Computed values

With r2SCAN+rVV10, we obtain for the etch step SF4(g) → F (on 2 Sr) + F (on 3 Sr and 1 Ti) + SF2 (on 2 O and 2 Sr) (SF4 breaking its S-F bond) on bare tetragonal SrTiO3(001), SrO-ended (1.21 nm² cell) (remark: the saddle covers only a later part of the step) a Bader charge of the reacting Sr atom at the transition state of 1.66 e, a Bader charge of the reacting O atom at the transition state of -1.37 e, a Bader charge of the reacting S atom at the transition state of 2.24 e and a Bader charge of the reacting F atom at the transition state of -0.71 e.

With r2SCAN+rVV10, we obtain for wurtzite Al₀.₆₇Sc₀.₃₃N doped with 50% Ga on the cation sites (σ = 0, single SQS configuration, Ga₂₄Sc₁₆Al₈N₄₈) a lattice constant a of 3.287 Å and a lattice constant c of 5.152 Å.

Calculations on the reaction O-H* + HfCp(OMe)3 → O-Hf(OMe)3* + CpH (HfCp(OMe)3 = (cyclopentadienyl)trimethoxohafnium) on amorphous HfO₂ surface bearing 6.7 OH groups per nm² (supercell area of 1.19 nm²) with r2SCAN+rVV10 (remark: one patch of a glass that a learned potential made) yield a H-C distance at the transition state (a bond that the reaction forms) of 1.34 Å, a Hf-O distance at the transition state (a bond that the reaction forms) of 2.05 Å, a O-H distance at the transition state (a bond that the reaction breaks) of 1.31 Å and a lower bound on the transition state's imaginary frequency of 1009 cm-1.

Calculations on Cl-for-Ru substitution at the Σ7 (321)[1̄11] STGB of CsCl-type RuAl (one solute per 1.00 nm² of boundary area) with PBEsol (remark: not checked against measurements) yield a Rice-Wang change in the work of separation per solute atom (negative if embrittling) (solute left where the cleavage finds it) of -2.71 eV.

With rev-vdW-DF2, we obtain for Br-doped W(100) (one substitutional dopant, site 3.1 Å below the surface) (remark: this method missed its lab check on pure metals) a substitution energy (Br taken from gaseous HBr minus ½ H2, W returned to solid W) of 4.58 eV.

Calculations on the gas-phase reaction TeEtCl → TeCl + Et with a collision-limit estimate on ωB97M(2)//PBE0-D3(BJ) (remark: not checked against measurements; spin-orbit coupling is treated only roughly) yield a log10 of an upper bound on the high-pressure rate constant in s⁻¹ (200 °C) of -6.1, a log10 of an upper bound on the high-pressure rate constant in s⁻¹ (300 °C) of -1.8 and a log10 of an upper bound on the high-pressure rate constant in s⁻¹ (400 °C) of 1.2.

Calculations on an In atom (bonded to 6 O at 2.11 to 2.31 Å) in amorphous indium-zinc oxide (2:1 In:Zn) (undefected host, quenched structure no. 1) with r2SCAN with semicore states (remark: such values missed their lab check, which had only other elements; a learned potential made the glass) yield a quadrupole coupling C_Q of ¹¹⁵In of 248 MHz.

With ωB97M-V//ωB97X-D3(BJ), we obtain for gaseous OsI3 (name: osmium triiodide) a ground-state spin multiplicity of 4.